Simulation summary

Formula, Symmetry, System, Method, Remark, Surface formation energy [J/m^2]
(001)-oriented Ca3 Ga9 Ni2 surface, Immm, without spin polarization, r²SCAN+rVV10, -, 1.17
(210)-oriented C5 Nb6 surface, Pmmm, -, r²SCAN, -, 2.20
(310)-oriented Al1 N4 Zr3 surface, Pm-3m, -, r²SCAN+rVV10, -, 1.68
(100)-oriented Br32 Cd8 Cu1 In15 surface, Cm, -, r²SCAN, -, 0.10
(0001)-oriented N2 Sc3 Zn1 surface, P6_3/mmc, -, r²SCAN, -, 1.31
(110)-oriented Ge1 In2 Se4 surface, C2/m, -, r²SCAN+rVV10, -, 0.37
PbCu16Cd7Si8S32, Cm, (110) surface, r²SCAN, -, 0.27
(310)-oriented Hf4 N4 Zr1 surface, I4/m, -, r²SCAN, -, 1.69
(11-21)-oriented Hf1 Ti3 surface, P6/mmm, -, r²SCAN+rVV10, -, 2.36
(11-2)-oriented Al1 Cd1 Cu1 Te3 surface, Cm, -, r²SCAN, -, 0.38
(10-1)-oriented Ga2 S2 Te1 surface, Cc, -, r²SCAN+rVV10, -, 0.46
(100)-oriented B4 Co4 Mg1 Sc1 surface, P2_1/m, without spin polarization, r²SCAN, -, 2.04
(010)-oriented Ag1 Cd2 Ga1 S2 Se2 surface, Cm, -, r²SCAN+rVV10, -, 0.35
(100)-oriented Cu1 K2 O4 Ta1 surface, P4/mmm, -, r²SCAN, may be polar, 0.85
(100)-oriented Hf5 N4 Sc1 surface, C2/m, -, LDA, -, 1.89
chalcopyrite ZnSiAs2, I-42d, (101) surface, r²SCAN+rVV10, -, 0.99
TiTe3, P21/m, (001) surface, r²SCAN+rVV10, -, 0.21
InAlO2, R-3m, (0001) surface, GGA-PBEsol, -, 0.56
GdPd2Ga, Pnma, (001) surface, r²SCAN, -, 1.33
Cu8Sn3TaS12, P1, (001) surface, r²SCAN, -, 0.08
(0001)-oriented Lu1 S2 Tl1 surface, R-3m, -, r²SCAN, may be polar, 0.81
(112)-oriented Si2 Th1 W1 surface, Pnma, -, LDA, -, 1.80
(011)-oriented Nb1 Pt1 surface, Pmma, -, r²SCAN, -, 2.32
(100)-oriented L21 AgAuZn2 surface, -, -, r²SCAN, -, 1.05